DFT results

DFT (r2SCAN) run on Cr3Ir2N in P4132 finished: ΔHf = -0.28 eV atom⁻¹
r2SCAN+U run on KFeB4O6F3 in #14 finished: ΔHf = -2.73 eV atom⁻¹